Simulation summary

## Ti₄TaRu (C2/m), (010)-oriented surface, 6.7 Å thick film
PBEsol results
DOS near E_F (about ±0.2 eV): 1.455 states/eV per atom

## Ca2LaAg2Ge2 (R-3m), (11-20) surface, 11.4 Å film
r²SCAN+SOC results
DOS near E_F (about ±0.2 eV): 0.447 states/eV per atom

## IrNi₃Se₈ (P3̄m1), ultrathin sheet, 3L
rVV10 results
DOS near E_F (about ±0.2 eV): 0.430 states/eV per atom

## SrNi₂Ge (R3̄m), (112̄0)-oriented surface, 4.1 Å thick film
OFR2 results
DOS near E_F (about ±0.2 eV): 0.468 states/eV per atom

## RuPt₃ (P4/mmm), (110)-oriented surface, 5.8 Å thick film
HSE06 results
remark: doubtful
DOS near E_F (about ±0.2 eV): 0.703 states/eV per atom

## SrAuCuSi2 (I-4m2), (100) surface, 8.5 Å film
r²SCAN+SOC results
DOS near E_F (about ±0.2 eV): 0.361 states/eV per atom

## HfNbAg (P4/nmm), (100)-oriented surface, 6.8 Å thick film
r²SCAN+SOC results
DOS near E_F (about ±0.2 eV): 1.023 states/eV per atom

## TaNb₂Mo₃ (P4/mmm)
HSE06 results
DOS near E_F (about ±0.2 eV): 0.560 states/eV per atom